{"compound": "α-WB", "space_group": "I41/amd", "system": "(110) surface, 6.6 Å film", "method": "rev-vdW-DF2", "E_vac − EF [eV]": 5.0}
{"compound": "Ti₃CN₂", "space_group": "Immm", "system": "(001)-oriented surface, 9.0 Å film", "method": "WC", "E_vac − EF [eV]": 2.7}
{"compound": "TaMoSe₄", "space_group": "Cm", "system": "two-dimensional structure, 2 layers", "method": "DFT (PBEsol)", "E_vac − EF [eV]": 5.5}
{"compound": "NbN (niobium nitride)", "system": "thin film exposing the (101̄0) face, about 10 Å thick, with Ta for the outermost Nb", "method": "r2SCAN meta-GGA", "E_vac − EF [eV]": 4.2}
{"compound": "Fe₂Ni", "space_group": "P3̄m1", "system": "(101̄1)-oriented surface, 5.9 Å film", "method": "DFT (PBE)", "E_vac − EF [eV]": 4.7}
{"compound": "ordered PdSn₀.₅Ge₀.₅", "space_group": "Pmn2₁", "system": "(100)-oriented surface, 5.4 Å film", "method": "DFT (PBE)", "E_vac − EF [eV]": 4.3}
{"compound": "pyrite-type silicon diphosphide", "system": "(001)-oriented surface, 5.7 Å film", "method": "DFT (PBEsol)", "remark": "doubtful", "E_vac − EF [eV]": 4.8}
{"compound": "c-boron phosphide", "system": "(110)-oriented surface, 4.8 Å film", "method": "DFT (PBE)", "E_vac − EF [eV]": 5.9}
{"compound": "CdMn₃Te₄", "space_group": "P3̄m1", "system": "(101̄0)-oriented surface, 7.3 Å film", "method": "RPBE", "remark": "not the ground state", "E_vac − EF [eV]": 4.5}
{"compound": "ScAg", "system": "(110) film, about 7 Å thick, with Lu for the outermost Sc", "method": "DFT (PBEsol)", "E_vac − EF [eV]": 3.6}
{"compound": "NiFe", "space_group": "R3̄m", "system": "(101̄0)-oriented surface, 5.1 Å film", "method": "DFT-LDA", "E_vac − EF [eV]": 4.6}
{"compound": "ordered W₀.₅Mo₀.₅", "system": "thin film exposing the (001) face, about 9 Å thick ({110} on the underlying cubic axes), with Ta for the outermost Mo", "method": "DFT-LDA", "E_vac − EF [eV]": 5.3}
{"compound": "HfZrCN", "space_group": "Pmn2₁", "system": "(100)-oriented surface, 9.7 Å film", "method": "DFT (PBE)", "E_vac − EF [eV]": 3.5}
{"compound": "FeB-type titanium monosilicide", "space_group": "Pnma", "system": "(100)-oriented surface, 9.7 Å film", "method": "DFT (PBEsol)", "E_vac − EF [eV]": 3.0}
{"compound": "ZrTi₂C₃", "space_group": "P3̄m1", "system": "(101̄0)-oriented surface, 11.0 Å film", "method": "RPBE", "E_vac − EF [eV]": 3.3}
{"compound": "SiC (silicon carbide)", "space_group": "R3̄m", "system": "(112̄0)-oriented surface, 4.6 Å film", "method": "r2SCAN meta-GGA", "E_vac − EF [eV]": 4.4, "measured": "SiC (phase not stated): work function = 3.5 eV (thermionic emission)"}